Computed values

NiPS3 (space group C2/m, no. 12); PBE0; volume per atom: 21.4 Å^3/atom